When an N vacancy near the interface of a SiO2 layer on top of Si3N4 (3-coordinated site (all Si) in amorphous Si3N4, 0.3 Å away from interface 2) is calculated with HISS (remark: one site in one model; shallow levels aren't counted), the stable charge state at the VBM of amorphous Si3N4 is 1 e and the stable charge state at the CBM of amorphous Si3N4 is -1 e.